the reaction CH3OH* → CH3O* + H* on Ru(0001) precovered with 5.9 CO per nm², 1.02 nm² cell
functional: r2SCAN+rVV10//rev-vdW-DF2
remark: not checked against measurements
reaction energy E_rxn, non-interacting separate adsorbates: -0.53 eV